Calculated properties

Q: What does r²SCAN give for BaLaScTiO6 [R3]?
A: The magnetization M is 0.00 μB/atom.